Computed values

crystal & case & functional & result \\
\hline
α-quartz SiO2(0001) slab at a geminal hydroxyl coverage of 9.7 OH/nm² & etch step (*O)2SiF2 + PF3(g) → (*O)SiF3 + *OPF2 (PF3 breaking the Si-O back bond), supercell cross-section 1.44 nm² & r2SCAN+rVV10 & Si-F distance at the transition state (a bond that the reaction forms) 1.71 Å; O-P distance at the transition state (a bond that the reaction forms) 2.30 Å; scissile F–P bond length in the transition structure 2.72 Å; scissile Si–O bond length in the transition structure 1.74 Å \\
β-Si3N4(0001) with 6.0 NH2 and 6.0 NH per nm² & etch step (*N)2SiF2 + CH2F2(g) → (*N)SiF3 + *N(CH2F) (CH2F2 breaking the Si-N back bond; once the site has reacted with 1 HF; the site also has a dative bond to *NH2), 1.50 nm² cell & r2SCAN+rVV10 & interatomic Si-F distance in the activated complex (bond made by the reaction) 1.80 Å; interatomic N-C distance in the activated complex (bond made by the reaction) 2.44 Å; r(F-C) at the TS, bond broken 2.15 Å; r(Si-N) at the TS, bond broken 1.93 Å; lower bound for the TS imaginary mode (magnitude) 252 1/cm \\
H-terminated Si(100)-(2×1), one H per dimer atom & etch step (*Ge)(*Si)(*SiH)SiF + HF(g) + H2O(g) → (*Ge)(*Si)SiF2 + *SiH2 + H2O(g) (HF breaking the Si-Si dimer bond, with H2O as the proton's relay; Ge in place of one of the site's Si neighbours), 1.18 nm^2 surface supercell & r2SCAN+rVV10 & interatomic Si-F distance in the activated complex (bond made by the reaction) 1.67 Å; interatomic O-H distance in the activated complex (bond made by the reaction) 1.01 Å; interatomic Si-H distance in the activated complex (bond made by the reaction) 2.09 Å; r(F-H) at the TS, bond broken 1.53 Å; r(O-H) at the TS, bond broken 1.05 Å; Si-Si distance at the transition state, a bond that the reaction breaks 3.29 Å \\